First-principles data

| compound | symmetry | case | theory | remark | result |
|---|---|---|---|---|---|
| β-Si3N4 (0001) facet functionalized with NH2 at 6.0/nm² and NH at 6.0/nm² | - | N atom (in NH; bonded to H, and to N and Si of the surface) of reacted NH (turned into H3N2 (with NH2 from the slab, on Si)), surface coverage 0.67 nm⁻² | r²SCAN on r²SCAN+rVV10 geometries | other products may be lower | ground-state QTAIM charge of N -1.18 e; net Bader charge of the core-ionized nitrogen atom, core-hole charge included -1.06 e; screening electrons gained by the adsorbate with the core hole (Bader count, which overstates charge transfer) 0.61 |
| gaseous Ta(NMe2)4 | - | - | ωB97M-V//PBE0-D3(BJ) | - | spin multiplicity of the ground state 2 |
| AlN with an amorphous structure | - | one H2 molecule | r²SCAN on r²SCAN+rVV10 geometries | not checked against measurements; a learned potential made the glass; for the intact gas, which may also react with the glass | ΔE_sol (free gas → lowest-energy site, negative if exothermic, median over 5 cells) 0.69 eV |
| interstitial H near the a-SiO2/a-InGaZnO4 interface (model 2) | - | depth of 0.6 Å in amorphous InGaZnO4 from interface 1, 1 O neighbor(s) in charge state +1, 1 In and 1 Zn neighbor(s) in charge state -1, E_F = E_VBM of a-InGaZnO4, referenced to molecular H2 | hybrid DFT (HSE06) | one site in one model; not checked against measurements | formation energy for a defect charge of -1 3.30 eV |
| reaction Al(CH3CH(CH2)CH3)3(g) + Ir(acac)(CO)2(g) → IrAl(s) + CH3C(O)CHCCH2(g) + 2 CH3C(CH2)CH3(g) + CH3CCH(g) + 3 CO(g) + 4 H2(g) | - | acac: acetylacetonate | CCSD(T) with measured sublimation enthalpies and rev-vdW-DF2's formation energy of the solid | - | reaction enthalpy at 298 K 5.99 eV |
| amorphous InGaZnO4 of low density (5.24 g/cm³) | - | In atom (neighbours O at 2.06, 2.13, 2.20, 2.26, 2.30 and 2.32 Å; nearest metal Ga at 3.06 Å), defect-free, quenched sample 3 | LAK ΔSCF on r²SCAN geometries | not checked against measurements; a learned potential made the glass | In 3d core-level shift (CLS) from the mean In binding energy in the pristine film -0.51 eV |
| amorphous In-Zn oxide (In:Zn = 1:1) | - | O atom (bonded to 4 In; 3.89 Å from the defect) at interstitial H (charge +1; as a hydroxyl; nearest metals Zn at 2.4 Å, Zn at 2.6 Å, In at 2.6 Å, In at 2.8 Å and In at 3.0 Å) | DFT (r2SCAN) | not checked against measurements; a learned potential made the glass; without the cell's charged background, about 0.2 eV higher per unit of positive charge; with the core hole its sign may differ | initial-state contribution to the O 1s binding energy shift from the average over O atoms in the defect-free film -0.03 eV; initial-state oxygen 1s core-electron binding energy minus that of the same atom without the defect 0.22 eV |
| fourth transition state in the aqueous cleavage of the Si-O bond of Si(OH)2F-OSiH3 (a cluster model of SiO2) by water (helped by H2SO4) | - | 3 further explicit waters, etchant at 1 mol/L, its parts already together, associative path; at this point: Si-O breaks | ωB97M-V/SMD//B3LYP-D4 | - | WBI(Si–O_leaving) 0.20; partial charge on the central Si from IAO population analysis 1.97 e; IAO atomic charge on the departing O atom -0.86 e |
| In-Ga-O in the amorphous phase (In:Ga at. ratio 1:1) | - | O atom (bonded to 3 In and 1 Ga; 2.65 Å from the defect) at an O vacancy holding one H (charge -1; as H on metal; the missing O was bonded to 3 In and 1 Ga; nearest metals Ga at 1.7 Å, In at 1.8 Å, In at 2.5 Å, Ga at 3.6 Å and Ga at 3.7 Å) | LAK on r²SCAN geometries | such values missed their lab check; a learned potential made the glass; metals trap two of the electrons, and in HSE06 such forms are almost never as stable as charge +1 | ¹⁷O NMR quadrupolar coupling parameter C_Q -1.83 MHz |
| HF-exposed a-HfO2 (initially 6.7 OH/nm²), HF uptake 6.7 nm⁻² | - | removal of one surface atom as HfF4(g), 1.20 nm² supercell | r²SCAN+rVV10 | not checked against measurements; a rebuilt layer, which a real surface needn't reach; an upper bound; one patch of a glass that a learned potential made | energy required for removal at the least strongly held site found, any ligands being taken from the surface 6.40 eV |
| otherwise bare Ge(001)-(2×1) | - | reaction GeH2* → Ge* + H2(g) (elimination from an adsorbed fragment; the group's H leaves with one of its own H atoms) bridging neighbouring atoms of two dimers in one row (Ge and Ge), 2.56 nm² supercell | rev-vdW-DF2//r²SCAN+rVV10 | not checked against measurements; a higher saddle may lie on the way; other bonds change too; the surface rearranged as it relaxed | forward activation energy 1.19 eV; activation energy of the reverse reaction starting from the adsorbed products 0.32 eV |
| InGaZnO4 in the R3m structure with 25% Zr occupancy of the Zn positions (dopant density 3.1×10²¹ cm⁻³) | - | crystal with separate Ga and Zn layers, neutral dopants in a periodic supercell, undoped r2SCAN lattice parameters, without SOC | DFT (r2SCAN) | not checked against measurements; the Fermi level is uncertain | ε_F − ε_c 2.494 eV |
| I1 stacking fault on (0 0 0 1) with displacement vector 1/6[2 0 -2 3] in hcp Ru | - | - | r²SCAN + Landauer transport | this method missed its lab check | RA 0.208 fΩ m²; average probability of electron reflection 25.9 %; specific Landauer conductance (per unit area) 1.240 ×10¹⁵ S/m² |
| cubic diamond (C) | - | complex of a B substitutional and an Al substitutional, minimum-energy configuration at every charge state | DFT (r2SCAN) | - | lowest eigenvalue of the elastic dipole tensor in charge state -1, with the Fermi level at the VBM (positive for lattice expansion) 24.7 eV; middle of the three eigenvalues of the elastic dipole P, charge state q = -1, Fermi level pinned at the VBM, P > 0 for expansion 36.7 eV; largest principal value of the elastic dipole tensor in charge state -1 with the Fermi level at the VBM (positive for lattice expansion) 36.7 eV |
| one adsorbed Ru atom on the bare (100) surface of TiC | - | - | r²SCAN+rVV10 | this method missed its lab check on metal adatoms | adsorption energy relative to the free atom (negative = bound) -4.234 eV |
| Y2Ni12As7 | P-6 | r2SCAN structure | r²SCAN+SOC + Boltzmann transport with a constant relaxation time | the same calculation in r2SCAN missed its lab check on Hall coefficients for a constant mean free path; so anisotropic that a polycrystal's value can lie far from the mean | 295 K ordinary Hall coeff. (low field, B along a, − for electrons, + for holes) 3.67 ×10⁻¹⁰ m³/C; low-field ordinary R_H (295 K, H ∥ c) 5.00 ×10⁻¹⁰ m³/C; 295 K ordinary Hall coeff. (low field, avg. over directions, − for electrons, + for holes) 4.11 ×10⁻¹⁰ m³/C |
| amorphous In-Ga-Zn oxide (In:Ga:Zn = 4:2:3) | - | O atom (bonded to 3 In and 1 Zn; 2.86 Å from the defect) at interstitial H (charge -1; as a hydroxyl; nearest metals Zn at 2.4 Å, Zn at 2.6 Å, Ga at 2.7 Å, In at 2.8 Å and In at 2.8 Å) | LAK on r²SCAN geometries | such values missed their lab check; a learned potential made the glass; metals trap two of the electrons, and in HSE06 such forms are almost never as stable as charge +1 | ¹⁷O NMR quadrupolar coupling parameter C_Q 2.32 MHz |
| nitrided SiO2 film on a 4H-SiC(11-20) substrate | - | Si atom (bonded to 1 O at 1.62 Å, 1 N at 1.75 Å and 2 C at 1.87 Å; 0.7 Å into the 4H-SiC from the interface) in a stack | r²SCAN ΔSCF on HSE06 geometries | atoms' shifts narrowly missed their lab check; one small model of the interface; the frozen core made Si's shifts 12% too large in test molecules | Si 2p binding energy shift relative to the average inside the 4H-SiC 0.97 eV |
| gas-phase electron-impact dissociative ionization Si(NSi2H6) + e⁻ → Si⁺ + NSi2H6 + 2e⁻ | - | - | ωB97M-V//ωB97X-D3(BJ) | not checked against measurements | thermodynamic energy threshold E_thr at 0 K 12.42 eV |
| clean Co(0001) surface | - | reaction [C5H14NSi]* + HfCl4 → Cl* + [C5H14NSi]HfCl3* at a full inhibitor layer of (dimethylamino)trimethylsilane (bound by SiMe3(NMe2) → SiC5H14N* + ½ H2; 2.0 per nm²), supercell area 1.47 nm², p_gas = 10 Pa | transition-state theory on r²SCAN+rVV10 | not checked against measurements; from a constrained structure, not a true saddle; the rate leaves out the wait in a deeper state, so may be far too fast; the top may be a constrained point on the way into the layer; with estimated vibrations | log10 of the net rate per site in s⁻¹ at 150 °C, ignoring competing reactions 4.1; log10 of the net rate per site in s⁻¹ at 250 °C, ignoring competing reactions 3.7; log10 of the net rate per site in s⁻¹ at 350 °C, ignoring competing reactions 2.9 |
| unsupported (100) nanosheet comprising 8 cationic layers of t-Hf0.5Zr0.5O2 (P42/nmc) | - | 3 H2O adsorbed on each side of the slab per 37 Å² cell, Hf and Zr on alternating planes, indexed to a 3.6 × 3.6 × 5.2 Å bulk cell | r²SCAN+rVV10 | not checked against measurements; it may have no barrier to the lower form; only metastable | avg. bond length (cation layer no. 1 from the surface, top/bottom avg.) 2.114 angstrom; avg. bond length (cation layer no. 2 from the surface, top/bottom avg.) 2.163 angstrom; avg. bond length (cation layer no. 3 from the surface, top/bottom avg.) 2.147 angstrom; avg. bond length (cation layer no. 4 from the surface, top/bottom avg.) 2.154 angstrom |
| the reaction C2H2* + O* → CHC* + OH* on W(110) | - | - | RPBE//rev-vdW-DF2 | not checked against measurements | reaction energy E_rxn, non-interacting separate adsorbates 1.31 eV |
| adlayer of dmap on Cu(111) | - | 1.41 nm² cell, dmap: 1-dimethylamino-2-propoxide | rev-vdW-DF2 | not checked against measurements | integral formation energy per adsorbate at 0.7 nm⁻² coverage, vs. CH4(g), H2O(g), NH3(g) and H2(g) 3.59 eV; integral formation energy per adsorbate at 1.4 nm⁻² coverage, vs. CH4(g), H2O(g), NH3(g) and H2(g) 3.67 eV; integral formation energy per adsorbate at 2.1 nm⁻² coverage, vs. CH4(g), H2O(g), NH3(g) and H2(g) 3.80 eV; integral formation energy per adsorbate at 2.8 nm⁻² coverage, vs. CH4(g), H2O(g), NH3(g) and H2(g) 4.01 eV; integral formation energy per adsorbate at 4.3 nm⁻² coverage, vs. CH4(g), H2O(g), NH3(g) and H2(g) 4.39 eV; integral formation energy per adsorbate at 5.0 nm⁻² coverage, vs. CH4(g), H2O(g), NH3(g) and H2(g) 4.67 eV |
| Si(100)-(2×1):Cl with Cl–Si–Si–Cl dimers | - | C atom (in C4H10AlO; bonded to 3 H and Al) of reacted AlMe2(OiPr) (split into C4H10AlClO (with Cl from the slab, with no bond to the surface) and CH3 (on Si)), surface coverage 0.85 nm⁻² | HSE06 ΔSCF on r²SCAN+rVV10 geometries | not checked against measurements; other products may be lower | C 1s XPS chemical shift vs. gas-phase DMAI (its C bonded to 3 H and Al) -0.52 eV |